DFT results

When the (10-10) surface of Fe6Co5Ni (No. 164) (6.9 Å thin film) is calculated with PBEsol, the work function is 4.36 eV. We ran PBEsol on a (100) thin film of Ca3Mg2Zn2 (thickness t ≈ 11 Å (ordered-cell indices), In substitution at the outermost Mg sites) and found that its work function is 3.50 eV. We ran TM on the (100) surface of BaFeP (No. 129) (5.7 Å thin film) and found that its work function is 2.67 eV. We ran r2SCAN+SOC on the (11-20) surface of La2PtSe (R-3m) (12.4 Å film) and found that its work function is 2.75 eV. We ran HSE06 on the (010) surface of La2CoAg (No. 11) (11.1 Å thin film) and found that its work function is 2.63 eV. We ran HSE06 on the (11-20) surface of Fe2Co (P-6m2) (4.9 Å film) (remark: doubtful) and found that its work function is 4.11 eV. We ran SOGGA on the (001) surface of Pd8CuGe2 (No. 71) (5.7 Å thin film) and found that its work function is 5.07 eV. When the (110) surface of RhPd8 (No. 139) (11.6 Å thin film) is calculated with r2SCAN+SOC, the work function is 5.05 eV. We ran r2SCAN on the (11-20) surface of Hf4GaAsN2 (No. 187) (4.9 Å thin film) and found that its work function is 3.64 eV. When the (101) surface of Hf4CoBi2 (No. 140) (11.5 Å thin film) is calculated with r2SCAN+rVV10, the work function is 3.61 eV. When the (10-11) surface of SrLa2 (P-3m1) (15.5 Å film) is calculated with vdW-DF-C09, the work function is 1.68 eV. We ran r2SCAN+SOC on the (10-10) surface of D019 MoIr3 (14.2 Å thin film) and found that its work function is 4.93 eV. We ran PBEsol on the (11-20) surface of PtAuBi2 (No. 166) (6.0 Å thin film) and found that its work function is 4.57 eV. When a two-dimensional (2D) nanosheet of SnAsSe3 (No. 160) (1L) is calculated with N12, the work function is 4.77 eV. When a (100) thin film of PdNi4 (thickness ≈ 7 Å, indexed as {211} in the underlying cubic cell, Co substituted for the outermost Ni) is calculated with N12, the work function is 4.35 eV. We ran HSE06 on the (001) surface of Nb2Ru (No. 139) (9.6 Å thin film) and found that its work function is 4.12 eV.